DFT results

Crystal & Case & Method & Remark & Log10 of the zero-point-corrected reverse rate per second (at 125 °C) & Log10 of the zero-point-corrected reverse rate per second (at 400 °C) \\
\hline
SiO2 on Si0.5Ge0.5(001) coherently strained to Si & Si dangling bond (backed by two Si and one Ge, a model of the Pb1 centre) near the interface, 1.0 Å into the Si0.5Ge0.5 from interface 1, total charge -1, reaction: Si-H → bare Si + H in a nearby bond & HISS + transition-state theory with a kT/h prefactor & one path at one site in one model; the bonds that change differ from those named; the same calculation in HSE06 missed its lab check & 9.4 & 11.1 \\
O vacancy in the vicinity of the a-SiO2/a-HfO2 interface (model no. 2) & 1.2 Å into the amorphous SiO2 from interface 1, total charge 0, reaction: Si-Si + HF → Si-F + H-Si & HISS + transition-state theory with a kT/h prefactor & one path at one site in one model; an end point may not be fully relaxed; may include a change elsewhere in the stack; the products have a lower arrangement; not checked against measurements & -13.4 & -2.4 \\
near-interface N-Si2 dangling bond in the Si3N4/Si(001) system & 1.6 Å into the amorphous Si3N4 from interface 1, total charge +1, reaction: N-H → bare N + H in a nearby bond & HSE06 + transition-state theory with a kT/h prefactor & one path at one site in one model; the bonds that change differ from those named; the products have a lower arrangement; a carrier stays in the bands, so the reacting atoms have another charge; not checked against measurements & 6.4 & 9.3 \\
Si dangling bond with one Ge, one O and one Si neighbour near the interface of HfO2/SiO2 on (001)-oriented Si0.75Ge0.25 strained to Si & 0.6 Å into the Si0.75Ge0.25 from interface 1, the upper (001) face of Si0.75Ge0.25 against SiO2, total charge 0, reaction: Si-H + H2S → Si-SH + H2 & r2SCAN+rVV10 + transition-state theory with a kT/h prefactor & one path at one site in one model; an end point may not be fully relaxed; the products have a lower arrangement; not checked against measurements & -15.5 & -3.7 \\
Ga dangling bond back-bonded to three N atoms near the interface of SiO2 on the polar faces of GaN & 0.7 Å into the GaN from interface 1, the Ga face, (0001), of GaN against SiO2, total charge 0, reaction: among the atoms of Ga-H + H′2, a step that breaks Ga-O, Ga-H and H-H and forms Ga-H and H-H & r2SCAN + transition-state theory with a kT/h prefactor & one path at one site in one model; a more direct path may be much lower; the products have a lower arrangement; not checked against measurements & 10.6 & 11.8 \\
trivalent Si center back-bonded to two Si atoms and one O atom near the Si(001)/HfSiO4 interface & 0.7 Å into the Si from interface 1, the upper (001) face of Si against HfSiO4, total charge 0, reaction: Si• + H2O → Si-OH + H & r2SCAN+rVV10 + transition-state theory with a kT/h prefactor & one path at one site in one model; the released atom ends up bonded, not free; more than one step, with one saddle converged; not checked against measurements & 1.1 & 6.2 \\
interfacial Si dangling bond (O₂Si back-bonds) at the Si(110)/SiO2 interface & 1.4 Å into the amorphous SiO2 from interface 1, total charge 0, reaction: among the atoms of Si• + H2S, a step that breaks S-H and forms Si-H & r2SCAN + transition-state theory with a kT/h prefactor & one path at one site in one model; a more direct path may be much lower; the products have a lower arrangement; not checked against measurements & 9.5 & 11.1 \\
near-interface oxygen vacancy in a-Al2O3/a-SiO2 & 0.5 Å into the amorphous SiO2 from interface 1, total charge +2, reaction: H in the O vacancy + H on a nearby anion → the vacancy + H2 & r2SCAN + transition-state theory with a kT/h prefactor & one path at one site in one model; an end point may not be fully relaxed; the products have a lower arrangement; not checked against measurements & 9.5 & 11.1 \\
an In dangling bond (backed by two As and two O) near the interface of Al2O3 on In-terminated InAs(001) & 1.0 Å into the InAs from interface 1, the upper cation-terminated (001) face of InAs against Al2O3, total charge 0, reaction: In• + NH3 → In-NH2 + H & r2SCAN + transition-state theory with a kT/h prefactor & one path at one site in one model; an end point may not be fully relaxed; may include a change elsewhere in the stack; the released atom ends up bonded, not free; not checked against measurements & 1.2 & 6.2 \\
N vacancy close to the SiO2/Al0.25Ga0.75N interface for the two polar orientations of Al0.25Ga0.75N & 3.9 Å into the Al0.25Ga0.75N from interface 1, the metal face, (0001), of Al0.25Ga0.75N against SiO2, total charge +2, reaction: H in the N vacancy → the vacancy + H on a nearby anion & HISS + transition-state theory with a kT/h prefactor & one path at one site in one model; the products have a lower arrangement; not checked against measurements & 0.8 & 6.0 \\